Compound, Symmetry, Theory, Reflectance at 450 nm [%], Reflectance at 550 nm [%], Reflectance at 633 nm [%], Reflectance at 650 nm [%]
ZrN, P63/mmc, r2SCAN meta-GGA, 30, 30, 46, 49
La₂Ni₃CuP₄, "P4̄m2, tetragonal", r2SCAN meta-GGA, 45, 44, 45, 46
Y₂In₃Sn, "Pmm2, orthorhombic", r2SCAN meta-GGA, 58, 63, 65, 66
Ta₂NiTe₅, "Cmcm, orthorhombic", r2SCAN+rVV10, 39, 41, 40, 40
VPd5Pt6, Cmmm, r2SCAN meta-GGA, 72, 75, 77, 77
La2Pd5P2, P4/mmm, r2SCAN meta-GGA, 48, 54, 53, 52
LaInGe, "P3m1, trigonal", r2SCAN meta-GGA, 51, 49, 47, 47
YbAg, Pnma, r2SCAN meta-GGA, 64, 63, 69, 70
BaIr₄Ga₆, "P6̄m2, hexagonal", r2SCAN meta-GGA, 55, 61, 64, 64
La₅RhTe₄, "I4/mmm, tetragonal", r2SCAN+rVV10, 28, 22, 23, 23
ZrNb2Rh5, Pbam, r2SCAN meta-GGA, 59, 56, 59, 59
CuAl, "P4/mmm, tetragonal", r2SCAN meta-GGA, 75, 75, 76, 76